Computed values

| formula | symmetry | theory | SOC-corrected r2SCAN band gap [eV] | measured |
|---|---|---|---|---|
| orthorhombic Br2 I1 O1 Rb5 | Immm | r2SCAN + SOC | 1.30 | - |
| InBeKF$_4$ | P2$_1$/m, no. 11 | r2SCAN + SOC | 1.44 | - |
| C$_{10}$H$_8$BrNO$_2$ | P$\bar{1}$, no. 2 | r2SCAN + SOC | 3.03 | - |
| SnCa$_2$O$_4$ | Imma, no. 74 | r2SCAN + SOC | 2.70 | SnCa2O4 (Pbam): band gap 5.05 eV |
| TlAlB$_2$O$_6$ | R$\bar{3}$, no. 148 | r2SCAN + SOC | 2.90 | - |
| PdRb$_4$P$_2$S$_8$ | P$\bar{1}$, no. 2 | r2SCAN + SOC | 1.95 | - |
| rhombohedral Ca3SiO5 | R3m | r2SCAN + SOC | 3.83 | - |
| PtRbCsH$_2$ | R3m, no. 160 | r2SCAN + SOC | 2.18 | - |
| Cd2SnS4 | I-4 | r2SCAN + SOC | 1.81 | - |
| K3YV2O8 | P-3m1 | r2SCAN + SOC | 3.79 | - |
| HgGeTeO$_6$ | P312, no. 149 | r2SCAN + SOC | 1.25 | - |
| Zr$_2$BaF$_{10}$ | C2/c, no. 15 | r2SCAN + SOC | 6.78 | - |
| Rb$_3$SiH$_7$ | P4/mbm, no. 127 | r2SCAN + SOC | 3.24 | - |
| CdTlI$_3$ | Pnma, no. 62 | r2SCAN + SOC | 2.18 | - |
| K3Tl2InO6 | C2/m | r2SCAN + SOC | 1.59 | - |
| C$_5$H$_9$Al$_3$FN$_2$O$_{12}$P$_3$ | P$\bar{1}$, no. 2 | r2SCAN + SOC | 4.92 | - |
| C$_{12}$H$_{13}$N$_3$O | P$\bar{1}$, no. 2 | r2SCAN + SOC | 3.14 | - |
| ScTlSeS | R3m, no. 160 | r2SCAN + SOC | 0.65 | - |
| YbGeI4 | C2/m | r2SCAN + SOC | 0.00 | - |
| KCaCO$_3$F | P$\bar{6}$m2, no. 187 | r2SCAN + SOC | 4.97 | - |
| BaSr3O4 | Pm-3m | r2SCAN + SOC | 2.82 | - |
| CdCu$_2$F$_8$ | I422, no. 97 | r2SCAN + SOC | 1.65 | - |
| WHg$_2$O$_4$ | C2/c, no. 15 | r2SCAN + SOC | 2.16 | - |
| ZnMgRbCl$_5$ | C2/c, no. 15 | r2SCAN + SOC | 5.20 | - |
| ordered Mg$_{0.125}$Zn$_{0.875}$O | Cm, no. 8 | r2SCAN + SOC | 1.53 | - |
| C$_{17}$H$_{10}$BrNO$_4$ | P2$_1$, no. 4 | r2SCAN + SOC | 2.59 | - |
| CsRb3Bi2O5 | Cm | r2SCAN + SOC | 3.17 | - |
| ScK$_2$CsCl$_6$ | R3, no. 146 | r2SCAN + SOC | 4.64 | - |
| Ba2HgS5 | Pnma | r2SCAN + SOC | 1.93 | - |
| TiSrTeO$_6$ | P312, no. 149 | r2SCAN + SOC | 3.09 | - |
| tetragonal silver beryllium chloride Ag2BeCl4 | I-42m | r2SCAN + SOC | 2.73 | - |
| CeCsS$_3$ | C2/m, no. 12 | r2SCAN + SOC | 0.48 | - |